{"compound": "MgVO2", "space_group": "#123", "method": "r²SCAN+U", "V/N [Å^3/atom]": 10}